At the PBEsol level, hexagonal Cu2ScGaO4 (#187) (2/2 superlattice) shows a conduction-band effective mass of 0.58 m_e.
According to HSE06, a 2D slab of indium(II) sulfide (bilayer, 180° twist, S above a hollow site) has an EA of 4.4 eV.